Calculated properties

| Compound | Space group | System | Functional | Remark | ΔE_sub [eV] |
|---|---|---|---|---|---|
| Ti3B4 | C2/m | Cd substituting for Ti (7-fold site), 1 in 15 | HSE06 | - | 4.20 |
| LaPd4ZnAl2 | R-3m | point defect Cd_Zn, 1 in 4 | OFR2 | doubtful: it includes the strain energy of another functional's geometry | 0.87 |
| Sc3NO3 | P21/m | point defect H_O (site 3 of 3), 1 in 12 | HSE06 | doubtful: it includes the strain energy of another functional's geometry | 5.69 |
| Hf2Si | I4/mcm | point defect Ag_Hf, 1 in 16 | OFR2 | doubtful: it includes the strain energy of another functional's geometry | 2.47 |